With PET-OMat-S (machine-learned potential), we obtain for TaTiSi<sub>4</sub> (P2/c) (+1.5% (100) biaxial strain, out-of-plane dimension fixed) a strain energy E<sub>s</sub> of 7.680 meV/atom and an average of the two in-plane principal stresses (tension taken as positive) of 5.480 GPa.
Calculations on scheelite-type BaMoO<sub>4</sub> (I4<sub>1</sub>/a) (+3% (001) biaxial strain) with GGA-PBEsol yield a strain energy E<sub>s</sub> of 8.603 meV/atom and an average of the two in-plane principal stresses (tension taken as positive) of 2.761 GPa.
Calculations on alpha-BeO ([11-20]–[1-100] shear strain: +1.8%) with WC yield a strain energy E<sub>s</sub> of 1.065 meV/atom and a shear stress τ of 2.704 GPa.
With PET-OMAD-S (machine-learned potential), we obtain for anti-rutile Ti<sub>2</sub>N (-2.4% (100) biaxial strain) a strain energy E<sub>s</sub> of 2.943 meV/atom and an average of the two in-plane principal stresses (tension taken as positive) of -2.480 GPa.
With GFN1-xTB (tight binding), we obtain for CSi5 (R32) (+1% biaxial strain in the (0001) plane, other dimensions held) a strain energy E<sub>s</sub> of 2.737 meV/atom and an average of the two in-plane principal stresses (tension taken as positive) of 2.449 GPa.
With GGA-PBEsol, we obtain for Pd8Sn3 (C2/m) (+3% uniaxial strain along [100]) a strain energy E<sub>s</sub> of 3.352 meV/atom and a σ<sub>uniaxial</sub> (tensile > 0) of 2.281 GPa.
With PET-OMAD-S+D3(BJ) (machine-learned potential), we obtain for Sc6WO12 (R-3) (-1.2% biaxial strain in the (0001) plane) a strain energy E<sub>s</sub> of 3.410 meV/atom and an average of the two in-plane principal stresses (tension taken as positive) of -4.247 GPa.
With PET-OMat-S (machine-learned potential), we obtain for Ru4Cu3Al3 (Cm) (+1.6% biaxial strain in the (001) plane, other dimensions held) a strain energy E<sub>s</sub> of 7.517 meV/atom and an average of the two in-plane principal stresses (tension taken as positive) of 5.477 GPa.
Calculations on ScNi<sub>2</sub>Pt<sub>2</sub>Au (Imm2) (+2.4% (001) biaxial strain) with r²SCAN (remark: doubtful) yield a strain energy E<sub>s</sub> of 13.72 meV/atom.
Calculations on CuVO<sub>3</sub> (Im-3) (+1.6% (111) biaxial strain) with MACE-MPA-0 (machine-learned potential) (remark: doubtful: the cells may differ in a second way, such as a distortion that only some of them made, so their differences needn't come from the stated change) yield a strain energy E<sub>s</sub> of -0.014 meV/atom and an average of the two in-plane principal stresses (tension taken as positive) of 2.330 GPa.
With GFN1-xTB (tight binding), we obtain for Pt<sub>7</sub>Cu (Fm-3m) (+2% (001) biaxial strain) a strain energy E<sub>s</sub> of 5.099 meV/atom and an average of the two in-plane principal stresses (tension taken as positive) of 1.891 GPa.
Calculations on GeBiSbTe4 (Cm) (-3.6% biaxial strain in the (100) plane) with r2SCAN+rVV10 yield a strain energy E<sub>s</sub> of 22.54 meV/atom and an average of the two in-plane principal stresses (tension taken as positive) of -3.205 GPa.
Calculations on C<sub>7</sub>H<sub>9</sub>NO<sub>2</sub>S (P1) (+1.5% (100) biaxial strain) with r2SCAN+D3(BJ) yield a strain energy E<sub>s</sub> of 0.333 meV/atom and an average of the two in-plane principal stresses (tension taken as positive) of 0.444 GPa.
Calculations on In4BAs3Sb2 (R3m) (+1% biaxial strain in the (11-20) plane) with GGA-PBEsol yield a strain energy E<sub>s</sub> of 1.716 meV/atom and an average of the two in-plane principal stresses (tension taken as positive) of 1.067 GPa.
With HSE12s, we obtain for InAlPSb (P21/m) (+2% biaxial strain in the (001) plane) (remark: doubtful) a strain energy E<sub>s</sub> of 4.779 meV/atom.
With r²SCAN, we obtain for ordered Mg<sub>0.5</sub>Zn<sub>0.5</sub>O (Cm) (+0.8% (001) biaxial strain) a strain energy E<sub>s</sub> of 0.876 meV/atom and an average of the two in-plane principal stresses (tension taken as positive) of 1.548 GPa.
With GGA-PBEsol, we obtain for Sr3Ca5Ni2S12 (R32) (-2.4% biaxial strain in the (11-20) plane, other dimensions held) a strain energy E<sub>s</sub> of 11.05 meV/atom and an average of the two in-plane principal stresses (tension taken as positive) of -3.614 GPa.
Calculations on ordered Sc<sub>0.75</sub>In<sub>0.25</sub>N (Pm-3m) (+2% (001) biaxial strain, out-of-plane dimension fixed) with DFT-LDA yield a strain energy E<sub>s</sub> of 13.74 meV/atom and an average of the two in-plane principal stresses (tension taken as positive) of 9.208 GPa.
With r²SCAN, we obtain for Yb3InC (Pm-3m) (-1.5% uniaxial strain along [111]) a strain energy E<sub>s</sub> of 1.035 meV/atom.
With rev-vdW-DF2, we obtain for Pt<sub>3</sub>NiS<sub>8</sub> (R-3m) (+2.4% (10-10) biaxial strain) a strain energy E<sub>s</sub> of 6.113 meV/atom and an average of the two in-plane principal stresses (tension taken as positive) of 2.192 GPa.
With PET-OMAD-S (machine-learned potential), we obtain for Ca<sub>3</sub>Mg<sub>2</sub>Au<sub>2</sub>P<sub>4</sub> (P-3m1) ([0001]–[1-100] shear strain: +1.2%) a strain energy E<sub>s</sub> of 0.344 meV/atom and a shear stress τ of 0.445 GPa.
With SevenNet-0 (machine-learned potential), we obtain for UAs<sub>2</sub> (Pnma) (+2.4% (100) biaxial strain) a strain energy E<sub>s</sub> of 8.268 meV/atom and an average of the two in-plane principal stresses (tension taken as positive) of 2.492 GPa.
With rev-vdW-DF2, we obtain for As<sub>8</sub>Te<sub>3</sub> (R-3m) (-4.5% (0001) biaxial strain, out-of-plane dimension fixed) (remark: doubtful: two programs disagree under rev-vdW-DF2) a strain energy E<sub>s</sub> of 45.81 meV/atom.
Calculations on Ca<sub>2</sub>ZnSb<sub>2</sub> (C2/m) (+1% (010) biaxial strain) with r²SCAN yield a strain energy E<sub>s</sub> of 1.378 meV/atom and an average of the two in-plane principal stresses (tension taken as positive) of 0.831 GPa.
Calculations on Ag9Cu (P4/m) (+3% biaxial strain in the (100) plane, other dimensions held) with PET-OMAD-S (machine-learned potential) yield a strain energy E<sub>s</sub> of 20.77 meV/atom and an average of the two in-plane principal stresses (tension taken as positive) of 6.304 GPa.
Calculations on Ga<sub>6</sub>As<sub>3</sub>P<sub>2</sub>Sb (Cm) (ε_[001] = +3%, uniaxial) with GFN1-xTB (tight binding) yield a strain energy E<sub>s</sub> of 6.067 meV/atom and a σ<sub>uniaxial</sub> (tensile > 0) of 2.419 GPa.
With HISS+SOC, we obtain for LaPdSi<sub>2</sub> (Cmcm) (+1.5% (001) biaxial strain) a strain energy E<sub>s</sub> of 4.933 meV/atom and an average of the two in-plane principal stresses (tension taken as positive) of 2.726 GPa.
Calculations on RuPd<sub>3</sub>Ge<sub>2</sub>Si<sub>2</sub> (P4mm) (+1.5% (001) biaxial strain) with MACE-MPA-0 (machine-learned potential) yield a strain energy E<sub>s</sub> of 3.668 meV/atom and an average of the two in-plane principal stresses (tension taken as positive) of 2.606 GPa.
Calculations on Hf<sub>2</sub>O<sub>3</sub> (C2/m) (ε_[010] = -0.75%, uniaxial) with PET-OMAD-S (machine-learned potential) yield a strain energy E<sub>s</sub> of 0.523 meV/atom and a σ<sub>uniaxial</sub> (tensile > 0) of -1.740 GPa.
Calculations on laitakarite (Bi<sub>4</sub>Se<sub>3</sub>) (R-3m) (-1% (10-10) biaxial strain) with GFN1-xTB (tight binding) yield a strain energy E<sub>s</sub> of 1.387 meV/atom and an average of the two in-plane principal stresses (tension taken as positive) of -0.796 GPa.
Calculations on La<sub>2</sub>Ni<sub>2</sub>Au (Cmmm) (-1.6% (001) biaxial strain) with MACE-MPA-0 (machine-learned potential) yield a strain energy E<sub>s</sub> of 3.580 meV/atom and an average of the two in-plane principal stresses (tension taken as positive) of -1.663 GPa.
Calculations on Sn4Ge10SiC (P1) (-2.25% biaxial strain in the (001) plane, other dimensions held) with r²SCAN yield a strain energy E<sub>s</sub> of 13.61 meV/atom and an average of the two in-plane principal stresses (tension taken as positive) of -4.162 GPa.